Computed values

compound	symmetry	case	functional	result
ordered Cd0.8Hg0.2S0.8Te0.2	I-4m2	-	PBEsol	elastic constant C33 65.42 GPa; elastic constant C44 21.98 GPa; Poisson's ratio (Hill average) 0.370; longitudinal speed of sound in a polycrystal 3.697 km/s; transverse speed of sound in a polycrystal 1.681 km/s; elastic Debye temperature 189.2 K
RuV2NbN4	P3m1	-	PBEsol	elastic constant C33 763.3 GPa; elastic constant C44 195.5 GPa; Poisson's ratio (Hill average) 0.266; longitudinal speed of sound in a polycrystal 8.687 km/s; transverse speed of sound in a polycrystal 4.908 km/s; elastic Debye temperature 773.2 K
TlCsTe	P3m1	-	PBEsol	elastic constant C33 16.23 GPa; elastic constant C44 11.27 GPa; Poisson's ratio (Hill average) 0.337; longitudinal speed of sound in a polycrystal 1.932 km/s; transverse speed of sound in a polycrystal 0.958 km/s; elastic Debye temperature 90.87 K
InZrY	P63/mmc	-	PBEsol	elastic constant C33 165.0 GPa; elastic constant C44 37.86 GPa; Drude plasma energy (mean over directions) 3.525 eV; Drude plasma energy (in the basal plane) 2.487 eV; Drude plasma energy (along c) 4.991 eV; resistivity times mean free path, ρλ (mean over directions) 11.75 10⁻¹⁶ Ω m²
ordered AlAs0.5Sb0.5	I-42d	-	LDA	elastic constant C33 98.32 GPa; elastic constant C44 47.47 GPa; Poisson's ratio (Hill average) 0.260; Vickers hardness (empirical estimate) 5.581 GPa; longitudinal speed of sound in a polycrystal 5.249 km/s; transverse speed of sound in a polycrystal 2.991 km/s
IrNiSi4	R-3m	-	HSE06	elastic constant C33 296.3 GPa; elastic constant C44 47.03 GPa; Poisson's ratio (Hill average) 0.379; longitudinal speed of sound in a polycrystal 5.878 km/s; transverse speed of sound in a polycrystal 2.593 km/s; elastic Debye temperature 360.8 K
InGa4Al2As7	R3m	-	PBEsol	elastic constant C33 137.0 GPa; elastic constant C44 33.94 GPa; Poisson's ratio (Hill average) 0.259; Vickers hardness (empirical estimate) 5.852 GPa; longitudinal speed of sound in a polycrystal 4.923 km/s; transverse speed of sound in a polycrystal 2.809 km/s
SnZr6Zn	P-6m2	-	PBEsol	elastic constant C33 190.4 GPa; elastic constant C44 43.60 GPa; Poisson's ratio (Hill average) 0.322; longitudinal speed of sound in a polycrystal 4.744 km/s; transverse speed of sound in a polycrystal 2.430 km/s; elastic Debye temperature 294.8 K
ordered HfSiTe0.5Se0.5	P4mm	-	r2SCAN	elastic constant C33 29.69 GPa; elastic constant C44 35.82 GPa; Poisson's ratio (Hill average) 0.154; longitudinal speed of sound in a polycrystal 3.684 km/s; transverse speed of sound in a polycrystal 2.355 km/s; elastic Debye temperature 280.1 K
NiAlP	I4/mmm	-	PBEsol	elastic constant C33 299.9 GPa; elastic constant C44 8.10 GPa; Drude plasma energy (mean over directions) 5.269 eV; Drude plasma energy (in the basal plane) 5.623 eV; Drude plasma energy (along c) 4.477 eV; resistivity times mean free path, ρλ (mean over directions) 11.38 10⁻¹⁶ Ω m²
ZrHf2C2	R-3m	-	PBEsol	elastic constant C33 300.1 GPa; elastic constant C44 38.78 GPa; Drude plasma energy (mean over directions) 3.384 eV; Drude plasma energy (in the basal plane) 3.672 eV; Drude plasma energy (along c) 2.716 eV; resistivity times mean free path, ρλ (mean over directions) 19.02 10⁻¹⁶ Ω m²
PtNb2	I4/mcm	-	HSE12	elastic constant C33 478.1 GPa; elastic constant C44 115.8 GPa; Poisson's ratio (Hill average) 0.299; longitudinal speed of sound in a polycrystal 5.653 km/s; transverse speed of sound in a polycrystal 3.028 km/s; elastic Debye temperature 388.1 K
Zn2CdSeTe2	P3m1	-	PBEsol	elastic constant C33 93.51 GPa; elastic constant C44 17.16 GPa; Poisson's ratio (Hill average) 0.322; longitudinal speed of sound in a polycrystal 3.634 km/s; transverse speed of sound in a polycrystal 1.862 km/s; elastic Debye temperature 204.6 K
Al4GaRhSc	P4/mmm	-	PBEsol	elastic constant C33 199.2 GPa; elastic constant C44 69.44 GPa; Poisson's ratio (Hill average) 0.240; longitudinal speed of sound in a polycrystal 6.496 km/s; transverse speed of sound in a polycrystal 3.801 km/s; elastic Debye temperature 492.1 K
W5Nb2	R-3m	-	PBEsol	elastic constant C33 424.1 GPa; elastic constant C44 133.7 GPa; Poisson's ratio (Hill average) 0.308; longitudinal speed of sound in a polycrystal 5.230 km/s; transverse speed of sound in a polycrystal 2.753 km/s; elastic Debye temperature 362.7 K
ordered ZnIn1.5Al0.5O4	R-3m	-	PBEsol	elastic constant C33 271.0 GPa; elastic constant C44 64.62 GPa; Poisson's ratio (Hill average) 0.311; longitudinal speed of sound in a polycrystal 6.269 km/s; transverse speed of sound in a polycrystal 3.286 km/s; elastic Debye temperature 479.5 K
cristobalite-type BPO4	I-4	at 12 GPa	r2SCAN	elastic constant C33 257.0 GPa; elastic constant C44 110.0 GPa; Poisson's ratio (Hill average) 0.214; longitudinal speed of sound in a polycrystal 8.149 km/s; transverse speed of sound in a polycrystal 4.918 km/s; elastic Debye temperature 777.9 K
Pb7SSe5Te	R3m	-	PBEsol	elastic constant C33 75.43 GPa; elastic constant C44 47.84 GPa; Poisson's ratio (Hill average) 0.263; longitudinal speed of sound in a polycrystal 3.346 km/s; transverse speed of sound in a polycrystal 1.896 km/s; elastic Debye temperature 205.2 K
AlGa2Ca4	R-3m	-	PBEsol	elastic constant C33 68.34 GPa; elastic constant C44 24.47 GPa; Poisson's ratio (Hill average) 0.230; longitudinal speed of sound in a polycrystal 4.622 km/s; transverse speed of sound in a polycrystal 2.738 km/s; elastic Debye temperature 301.5 K
Ga2IrRuLu	I-4m2	-	HSE06	elastic constant C33 200.6 GPa; elastic constant C44 0.62 GPa; Poisson's ratio (Hill average) 0.426; longitudinal speed of sound in a polycrystal 3.829 km/s; transverse speed of sound in a polycrystal 1.379 km/s; elastic Debye temperature 179.4 K
In2Al2YLa	P-3m1	-	PBEsol	elastic constant C33 82.23 GPa; elastic constant C44 63.30 GPa; Drude plasma energy (mean over directions) 3.914 eV; Drude plasma energy (in the basal plane) 3.532 eV; Drude plasma energy (along c) 4.583 eV; resistivity times mean free path, ρλ (mean over directions) 17.30 10⁻¹⁶ Ω m²
SnSi5	I-4m2	-	PBEsol	elastic constant C33 134.1 GPa; elastic constant C44 60.90 GPa; Poisson's ratio (Hill average) 0.241; Vickers hardness (empirical estimate) 7.736 GPa; longitudinal speed of sound in a polycrystal 6.802 km/s; transverse speed of sound in a polycrystal 3.973 km/s
Sn3Co2	P-3m1	-	LDA	elastic constant C33 209.6 GPa; elastic constant C44 60.81 GPa; Poisson's ratio (Hill average) 0.349; longitudinal speed of sound in a polycrystal 4.382 km/s; transverse speed of sound in a polycrystal 2.110 km/s; elastic Debye temperature 275.3 K
AgIrS2	P-3m1	-	PBEsol	elastic constant C33 146.3 GPa; elastic constant C44 1.33 GPa; Poisson's ratio (Hill average) 0.443
PdPtCo2Si2	P4mm	-	PBEsol	elastic constant C33 359.6 GPa; elastic constant C44 65.71 GPa; Poisson's ratio (Hill average) 0.357; longitudinal speed of sound in a polycrystal 5.534 km/s; transverse speed of sound in a polycrystal 2.609 km/s; elastic Debye temperature 377.7 K
CoRuHfP2	I-4m2	-	PBEsol	elastic constant C33 386.6 GPa; elastic constant C44 72.40 GPa; Drude plasma energy (mean over directions) 4.669 eV; Drude plasma energy (in the basal plane) 3.970 eV; Drude plasma energy (along c) 5.821 eV; resistivity times mean free path, ρλ (mean over directions) 12.30 10⁻¹⁶ Ω m²
Cu2BeCl4	I-42m	-	PBEsol	elastic constant C33 52.31 GPa; elastic constant C44 21.23 GPa; Poisson's ratio (Hill average) 0.319; longitudinal speed of sound in a polycrystal 3.892 km/s; transverse speed of sound in a polycrystal 2.005 km/s; elastic Debye temperature 248.8 K
TlAlPAs	R3m	-	LDA	elastic constant C33 126.5 GPa; elastic constant C44 29.11 GPa; Poisson's ratio (Hill average) 0.288; longitudinal speed of sound in a polycrystal 4.413 km/s; transverse speed of sound in a polycrystal 2.408 km/s; elastic Debye temperature 276.6 K
Pb2AlNaO6	R3	-	PBEsol	elastic constant C33 171.2 GPa; elastic constant C44 61.39 GPa; Poisson's ratio (Hill average) 0.273; longitudinal speed of sound in a polycrystal 5.062 km/s; transverse speed of sound in a polycrystal 2.828 km/s; elastic Debye temperature 406.2 K
Sn4CuPd2	R-3m	-	HSE06	elastic constant C33 143.2 GPa; elastic constant C44 42.77 GPa; Poisson's ratio (Hill average) 0.328; longitudinal speed of sound in a polycrystal 3.964 km/s; transverse speed of sound in a polycrystal 2.005 km/s; elastic Debye temperature 243.3 K
CsNCO	R3m	-	PBEsol	elastic constant C33 26.84 GPa; elastic constant C44 2.56 GPa; Poisson's ratio (Hill average) 0.394; longitudinal speed of sound in a polycrystal 2.581 km/s; transverse speed of sound in a polycrystal 1.080 km/s; elastic Debye temperature 122.1 K
Cu9Au2Ag	P-3m1	-	PBEsol	elastic constant C33 270.5 GPa; elastic constant C44 47.32 GPa; Poisson's ratio (Hill average) 0.351; longitudinal speed of sound in a polycrystal 4.521 km/s; transverse speed of sound in a polycrystal 2.169 km/s; elastic Debye temperature 310.6 K